Computed values

r2SCAN meta-GGA gives TiN (No. 225) ((110)[1-10] shear loading, all other σij = 0) a shear modulus G at small strain of 250 GPa.
r2SCAN meta-GGA predicts that ZrN (No. 225) ((111)[11-2] shear loading, all other σij = 0) has a shear modulus G at small strain of 172 GPa.
r2SCAN meta-GGA predicts that Ge (Fd-3m) (in shear on (111) along [-1-12], other stresses relaxed) has a shear modulus G at small strain of 46 GPa.
r2SCAN meta-GGA gives MoSi2 (I4/mmm) (C11b structure, in shear on (001) along [110], other stresses relaxed) a shear modulus G at small strain of 213 GPa.
r2SCAN meta-GGA gives Ru (No. 194) ((10-10)[0001] shear loading, all other σij = 0) a shear modulus G at small strain of 199 GPa.
r2SCAN meta-GGA gives TaN (No. 225) ((111)[11-2] shear loading, all other σij = 0) (remark: in r2SCAN the structure is unstable, or nearly so, even before it's strained) a shear modulus G at small strain of 105 GPa.
r2SCAN meta-GGA predicts that Mo (No. 229) ((110)[1-10] shear loading, all other σij = 0) has a shear modulus G at small strain of 162 GPa.
r2SCAN meta-GGA gives W (Im-3m) (in shear on (123) along [-1-11], other stresses relaxed) a shear modulus G at small strain of 173 GPa.
r2SCAN meta-GGA predicts that BN (F-43m) (in shear on (111) along [-1-12], other stresses relaxed) has a shear modulus G at small strain of 361 GPa.
r2SCAN meta-GGA gives ZrB2 (No. 191) (AlB2 prototype, fully relaxed shear in the (11-20)[0001] slip system) a shear modulus G at small strain of 257 GPa.
r2SCAN meta-GGA gives Cu (Fm-3m) (in shear on (110) along [1-10], other stresses relaxed) a shear modulus G at small strain of 29.1 GPa.
DFT (PBEsol) gives Fe (No. 229) ((110)[1-10] shear loading, all other σij = 0) a shear modulus G at small strain of 77 GPa.